Simulation summary

RbIrPbH6 [F-43m] / DFT-PBEsol / net magnetization: 0.00 μB per atom
rubidium germanium bromide [Cc] / r²SCAN+rVV10 / net magnetization: 0.00 μB per atom
BaHgGe2Se6 [P1] / DFT-r2SCAN / net magnetization: 0.00 μB per atom
HfTcN [P4/nmm] / DFT-r2SCAN / net magnetization: 0.00 μB per atom
Ba2BiSb2 [C2/m] / r²SCAN+rVV10 / net magnetization: 0.00 μB per atom
spinel germanium nitride / DFT-r2SCAN / net magnetization: 0.00 μB per atom
scandium diboride [I41/amd] / DFT-r2SCAN / net magnetization: 0.00 μB per atom
LaMgIr [P-62m] / DFT-r2SCAN / net magnetization: 0.00 μB per atom
MnCrS2 [Pmmn] / DFT-r2SCAN / net magnetization: 0.00 μB per atom
CaIr2Al [R-3m] / DFT-r2SCAN / net magnetization: 0.00 μB per atom
Tl3PO3S [R-3] / r²SCAN+rVV10 / net magnetization: 0.00 μB per atom
NbS2ICl [P-1] / rev-vdW-DF2 / net magnetization: 0.00 μB per atom